Simulation summary

r2SCAN predicts that trirutile Al$_2$TeO$_6$ has an average Al Bader charge of 2.60 e, an average Te Bader charge of 3.51 e and an average O Bader charge of -1.45 e.

r2SCAN predicts that tetragonal ordered Ba$_{0.5}$Sr$_{1.5}$Zn in P4mm, tetragonal has an average Ba Bader charge of 0.79 e, an average Sr Bader charge of 0.94 e and an average Zn Bader charge of -1.81 e.

r2SCAN+U gives K2InPuO6 in Fm-3m an average K Bader charge of 0.86 e, an average In Bader charge of 2.02 e, an average Pu Bader charge of 2.77 e and an average O Bader charge of -1.08 e.

r2SCAN gives Zr5Ru4Al in P4/mmm an average Zr Bader charge of 1.42 e, an average Ru Bader charge of -1.56 e and an average Al Bader charge of -0.84 e.

r2SCAN predicts that C15 ZrV2 in Fd-3m has an average Zr Bader charge of 0.98 e and an average V Bader charge of -0.49 e.

r2SCAN gives orthorhombic Pd$_5$Bi$_6$ in Immm, orthorhombic an average Pd Bader charge of -0.40 e and an average Bi Bader charge of 0.33 e.

r2SCAN+U gives Y2VO5 in C2/c an average Y Bader charge of 2.26 e, an average V Bader charge of 2.09 e and an average O Bader charge of -1.32 e.

r2SCAN predicts that orthorhombic ScRuSb in Pnma, orthorhombic has an average Sc Bader charge of 1.55 e, an average Ru Bader charge of -1.02 e and an average Sb Bader charge of -0.53 e.

r2SCAN gives tetragonal titanium beryllide an average Ti Bader charge of 1.30 e and an average Be Bader charge of 0.93 e.

r2SCAN+rVV10 gives tetragonal Rb$_2$PBr$_5$ in I4mm, tetragonal an average Rb Bader charge of 0.86 e, an average P Bader charge of 0.87 e and an average Br Bader charge of -0.52 e.

r2SCAN+rVV10 gives monoclinic RuPtSb$_6$ in C2/m, monoclinic an average Ru Bader charge of -0.49 e, an average Pt Bader charge of -0.91 e and an average Sb Bader charge of 0.23 e.

r2SCAN predicts that cubic HfNbRu$_2$ in Fm$\bar{3}$m, cubic has an average Hf Bader charge of 1.57 e, an average Nb Bader charge of 1.11 e and an average Ru Bader charge of -1.34 e.